crystal  symmetry  method  result
Zn6Cu2Mn  C2/m, monoclinic  DFT-r2SCAN  Drude plasma energy ħΩ_p 5.39 eV; Fermi-surface rms average of vF 6.84 ×10⁵ m/s; electrical resistivity times electron MFP 12.6 ×10⁻¹⁶ Ω m²; smallest principal plasma frequency 4.46 eV; maximum plasma frequency 6.18 eV; best-axis ρλ 9.80 ×10⁻¹⁶ Ω m²
InAg2Ba2  C2/m, monoclinic  DFT-r2SCAN  Drude plasma energy ħΩ_p 2.50 eV; Fermi-surface rms average of vF 3.90 ×10⁵ m/s; electrical resistivity times electron MFP 33.2 ×10⁻¹⁶ Ω m²; smallest principal plasma frequency 1.86 eV; maximum plasma frequency 2.88 eV; best-axis ρλ 25.2 ×10⁻¹⁶ Ω m²
AlCo6Sc12  Im-3, cubic  DFT-r2SCAN  Drude plasma energy ħΩ_p 1.39 eV; Fermi-surface rms average of vF 1.48 ×10⁵ m/s; electrical resistivity times electron MFP 41.1 ×10⁻¹⁶ Ω m²; current spin polarization -50 %
BiZn3Ba3  P6_3/m, hexagonal  DFT-r2SCAN  Drude plasma energy ħΩ_p 2.19 eV; Fermi-surface rms average of vF 3.98 ×10⁵ m/s; electrical resistivity times electron MFP 43.9 ×10⁻¹⁶ Ω m²; smallest principal plasma frequency 0.62 eV; maximum plasma frequency 3.68 eV; best-axis ρλ 15.7 ×10⁻¹⁶ Ω m²
Ni2ScGe2  P4/nmm, tetragonal  DFT-r2SCAN  Drude plasma energy ħΩ_p 4.83 eV; Fermi-surface rms average of vF 4.82 ×10⁵ m/s; electrical resistivity times electron MFP 10.7 ×10⁻¹⁶ Ω m²; smallest principal plasma frequency 4.51 eV; maximum plasma frequency 4.98 eV; best-axis ρλ 9.83 ×10⁻¹⁶ Ω m²
RuCo2La6  C2/m, monoclinic  DFT-r2SCAN  Drude plasma energy ħΩ_p 2.30 eV; Fermi-surface rms average of vF 2.84 ×10⁵ m/s; electrical resistivity times electron MFP 28.5 ×10⁻¹⁶ Ω m²; smallest principal plasma frequency 2.05 eV; maximum plasma frequency 2.43 eV; best-axis ρλ 26.1 ×10⁻¹⁶ Ω m²
Sb(SO4)2  P-3m1  r²SCAN+rVV10  Drude plasma energy ħΩ_p 1.89 eV; Fermi-surface rms average of vF 3.23 ×10⁵ m/s; electrical resistivity times electron MFP 44.7 ×10⁻¹⁶ Ω m²; smallest principal plasma frequency 0.35 eV; maximum plasma frequency 2.30 eV; best-axis ρλ 30.2 ×10⁻¹⁶ Ω m²
AgPt2Fe  R-3m, rhombohedral  DFT-r2SCAN  Drude plasma energy ħΩ_p 6.87 eV; Fermi-surface rms average of vF 7.03 ×10⁵ m/s; electrical resistivity times electron MFP 8.15 ×10⁻¹⁶ Ω m²; smallest principal plasma frequency 5.22 eV; maximum plasma frequency 7.56 eV; best-axis ρλ 6.62 ×10⁻¹⁶ Ω m²
ZnYbF4  P2_1/c, monoclinic  DFT-r2SCAN  Drude plasma energy ħΩ_p 0.06 eV; Fermi-surface rms average of vF 0.04 ×10⁵ m/s; electrical resistivity times electron MFP 497 ×10⁻¹⁶ Ω m²; smallest principal plasma frequency 0.05 eV; maximum plasma frequency 0.07 eV; best-axis ρλ 429 ×10⁻¹⁶ Ω m²
AuPt3  R-3m, rhombohedral  DFT-r2SCAN  Drude plasma energy ħΩ_p 6.81 eV; Fermi-surface rms average of vF 4.75 ×10⁵ m/s; electrical resistivity times electron MFP 5.91 ×10⁻¹⁶ Ω m²; smallest principal plasma frequency 5.49 eV; maximum plasma frequency 7.38 eV; best-axis ρλ 4.91 ×10⁻¹⁶ Ω m²
SnGa2Ca8  C2/m, monoclinic  DFT-r2SCAN  Drude plasma energy ħΩ_p 1.92 eV; Fermi-surface rms average of vF 3.34 ×10⁵ m/s; electrical resistivity times electron MFP 47.5 ×10⁻¹⁶ Ω m²; smallest principal plasma frequency 1.70 eV; maximum plasma frequency 2.10 eV; best-axis ρλ 40.1 ×10⁻¹⁶ Ω m²
RhVTa2  Ama2, orthorhombic  DFT-r2SCAN  Drude plasma energy ħΩ_p 3.51 eV; Fermi-surface rms average of vF 4.08 ×10⁵ m/s; electrical resistivity times electron MFP 16.9 ×10⁻¹⁶ Ω m²; smallest principal plasma frequency 3.48 eV; maximum plasma frequency 3.56 eV; best-axis ρλ 16.3 ×10⁻¹⁶ Ω m²